Simulation summary

Crystal & Space group & Case & experiment & Theory & Result \\
\hline
La5Pb3 & P63/mcm & +1.2% biaxial strain in the (0001) plane & - & PBE & volume 35.9 Å3/atom \\
tantalum(III) nitride (TaN) & P6_3mc, #186 & - & TaN (ε, hexagonal, P-62m): band gap 0 eV (a metal, no gap) & MS2 & computed E_g 0.00 eV \\
GaAl5N6 & R3, #146 & - & - & r2SCAN & computed E_g 4.44 eV \\
HfZrN2 & P2/m, #10 & - & - & PBE & crystallographic density D_x 10.39 g/cm^3; ⟨d_NN⟩ 2.282 Å \\